Hf0.75Zr0.25O2 (polar orthorhombic Pca2₁) doped with Sr on 3.12% of the cation sublattice and charge-balanced by vacancies on 1.56% of O sites, cell and ions relaxed to zero stress, single Hf23Zr8SrO63 SQS cell, single-domain state, 1 along the long axis, 3 along P measured from the fluorite phase
functional: r2SCAN+rVV10
remark: not checked against measurements
e33: -1.47 C m⁻²
e31: -1.45 C m⁻²
e32: -1.64 C m⁻²
e15: -0.23 C m⁻²
e24: 0.58 C m⁻²

polar orthorhombic (Pca21) HfO2 with Gd on 6.25% of the cation sites and compensating vacancies on 1.56% of the O sites, (111) film at -1% biaxial strain, one quasi-random Hf30Gd2O63 cell, single domain, axis 1 the long one and 3 along the polarization as counted from fluorite
functional: PBEsol
remark: not checked against measurements
e33: -1.40 C m⁻²
e31: -1.13 C m⁻²
e32: -1.36 C m⁻²
e15: -0.14 C m⁻²
e24: 0.68 C m⁻²

wurtzite GaN alloyed with Lu at 8.33% of the cation sites, single-domain (0001) epitaxial film, 0% biaxial strain, alloy modeled by one Ga44Lu4N48 SQS
functional: r2SCAN+rVV10
remark: not checked against measurements
e33: 1.03 C m⁻²
e31: -0.49 C m⁻²
e15: -0.30 C m⁻²
clamped-film piezoelectric coefficient e31,f: -0.82 C m⁻²

wurtzite Al0.67Sc0.33N:Mg (12.5% of cation sites) with compensating N vacancies (4.17% of N sites), zero external stress, random alloy modelled by one Al26Sc16Mg6N46 SQS, no domain walls
functional: r2SCAN
remark: not checked against measurements
e33: 2.69 C m⁻²
e31: -0.61 C m⁻²
e15: -0.23 C m⁻²
clamped-film piezoelectric coefficient e31,f: -2.57 C m⁻²